Q: What does DFT-HSE06 give for cubic PbTiO3 (Pm-3m)?
A: The computed bandgap is 2.72 eV.

Q: What does DFT-HSE06 give for Bi7CrSi8O28 (P1)?
A: The computed bandgap is 3.93 eV.

Q: What does DFT-HSE06 give for P2S7 (P21/c)?
A: The computed bandgap is 2.96 eV.

Task: estimate the G0W0 with spin-orbit coupling result for GeAs4Te7 (P-3m1).
Answer: computed bandgap 0.41 eV

Task: estimate the DFT-r2SCAN result for Ti6CN3 (P21/m).
Answer: computed bandgap 0.00 eV

Q: What does DFT-HSE06 give for RbMoSbO6 (Ima2)?
A: The computed bandgap is 4.00 eV.

Q: What does r²SCANh give for Pb16Tm7LuSb8O48 (C2) (remark: 4f levels left out)?
A: The computed bandgap is 3.99 eV.

Q: What does DFT-HSE06 give for the barium hafnium tantalum oxide Ba3HfTa4O15 (P4/mbm)?
A: The computed bandgap is 3.80 eV.

Q: What does DFT-HSE06 give for the rubidium gold sulfide RbAuS3 (C2/c)?
A: The computed bandgap is 2.85 eV.

Q: What does GW (G0W0@r²SCAN) give for sapphire (Al2O3) (start: r²SCAN)?
A: The computed bandgap is 9.64 eV.
Experimentally, Al2O3 (R-3c) has a band gap of 9.0 eV (sapphire, 300 K).

Task: estimate the DFT-HSE06 result for the strontium aluminum oxide Sr2Al2O5 (Ima2).
Answer: computed bandgap 4.57 eV

Task: estimate the DFT-HSE06 result for HfSe5 (Cmcm) (remark: without spin-orbit coupling).
Answer: computed bandgap 0.00 eV